Crystal; Symmetry; Case; Functional; Remark; Result
V4W3; I4/mmm; (001) surface, 10.6 Å film; PBEsol; -; N(E) within ~0.2 eV of E_F 1.358 states/eV per atom
Ba2Y2Bi2S; I4/mmm; -; r2SCAN+SOC; doubtful: it includes the strain energy of another functional's geometry; formation energy from the elements -1.4 eV per atom